First-principles data

According to r2SCAN+rVV10, K on B's site in h-BN (P63/mmc) has a Bader charge of the K atom in charge state -2 of 0.78 e.
According to DFT-r2SCAN, potassium substituting for carbon in 4H-silicon carbide (on the 2b site with 4 Si neighbours at a mean 1.88 Å) has a Bader charge of the K atom in charge state +5 of 0.70 e, a Bader charge of the K atom in charge state +4 of 0.70 e, a Bader charge of the K atom in charge state +2 of 0.70 e, a Bader charge of the K atom in charge state +1 of 0.70 e, a Bader charge of the K atom in charge state -1 of 0.70 e and a Bader charge of the K atom in charge state -2 of 0.69 e.